DFT results

We ran r2SCAN+rVV10 on the ligand transfer F* + TaCl5 → Cl* + TaFCl4, which hands Cl to a top Zn atom (originally bonded to 4 F and 1 O) on (10-10) surface of fluorinated wurtzite-type ZnO, 11.9 F atoms/nm² (1.34 nm^2 surface supercell) (remark: the surface is metastable, as it has a lower form) and found that its chlorine-zinc distance in the transition-state geometry, for the bond that forms is 2.33 Å, its tantalum-fluorine distance in the transition-state geometry, for the bond that forms is 1.91 Å, its Ta-Cl separation at the saddle point (bond broken in the reaction) is 3.29 Å, its F-Zn distance at the transition state, a bond that the reaction breaks, shorter of two is 2.94 Å, its F-Zn distance at the transition state, a bond that the reaction breaks, longer of two is 3.55 Å and its lower limit of the imaginary vibrational frequency at the transition state is 42 cm⁻¹.